Calculated properties

gas-phase dissociative electron attachment e⁻ + TaCl4(NEtMe) → TaCl3(NEtMe)⁻ + Cl
functional: B2GP-PLYP-D3(BJ)//ωB97X-D3(BJ)
remark: not checked against measurements; a ground state's spin is unsure
thermodynamic threshold energy at 0 K: 2.92 eV

gas-phase reaction e + WO2F → WO2 + F⁺ + 2e
functional: B2GP-PLYP-D3(BJ)//ωB97X-D3(BJ)
remark: not checked against measurements
thermodynamic threshold energy at 0 K: 23.60 eV

gas-phase dissociative electron attachment e⁻ + ZnMe(GeH3) → Zn(GeH3)⁻ + CH3
functional: CCSD(T)//ωB97X-D3(BJ)
remark: not checked against measurements
thermodynamic threshold energy at 0 K: 1.56 eV

gas-phase dissociative electron attachment e⁻ + BH2Ph → BH2⁻ + Ph
functional: B2GP-PLYP-D3(BJ)//ωB97X-D3(BJ)
remark: not checked against measurements; a ground state's spin is unsure
thermodynamic threshold energy at 0 K: 4.98 eV

the gas-phase ion-pair formation e⁻ + SnMe3(CH2Ph) → SnMe2(CH2Ph)⁺ + CH3⁻ + e⁻
functional: ωB97M-V//ωB97X-D3(BJ)
remark: not checked against measurements
thermodynamic threshold energy at 0 K: 8.93 eV

gas-phase ion-pair formation e⁻ + HfCl4(NCMe) → HfCl3(NCMe)⁺ + Cl⁻ + e⁻, NCMe: acetonitrile
functional: ωB97M-V//ωB97X-D3(BJ)
remark: not checked against measurements
thermodynamic threshold energy at 0 K: 6.98 eV

the gas-phase dissociative electron attachment e⁻ + MoBr2(CO)2 → MoBr2(CO)⁻ + CO
functional: B2GP-PLYP-D3(BJ)//ωB97X-D3(BJ)
remark: not checked against measurements
thermodynamic threshold energy at 0 K: -0.55 eV

reaction VI3(g) + e⁻ → VI2⁻(g) + I(g)
functional: ωB97M-V//ωB97X-D3(BJ)
remark: not checked against measurements; unsure, as CCSD(T) disagrees
thermodynamic threshold energy at 0 K: -0.29 eV

gas-phase dissociative electron attachment e⁻ + P(iPr)Cl2 → P(iPr)Cl + Cl⁻
functional: CCSD(T)//ωB97X-D3(BJ)
remark: not checked against measurements
thermodynamic threshold energy at 0 K: -0.09 eV

gas-phase EI fragmentation MoOBr4 + e⁻ → [MoOBr3]⁺ + Br + 2e⁻
functional: r²SCAN-D4//ωB97X-D3(BJ)
remark: not checked against measurements
thermodynamic threshold energy at 0 K: 9.76 eV

the gas-phase ion-pair formation e⁻ + Me2CO → CH3C(O)CH2⁺ (rearranged) + H⁻ + e⁻, parent molecule: acetone
functional: PBE0-D3(BJ)//ωB97X-D3(BJ)
remark: not checked against measurements
thermodynamic threshold energy at 0 K: 10.24 eV

the gas-phase dissociative electron attachment e⁻ + BMe(OH)2 → B(OH)2 + CH3⁻
functional: r²SCAN-D4//ωB97X-D3(BJ)
remark: not checked against measurements
thermodynamic threshold energy at 0 K: 4.28 eV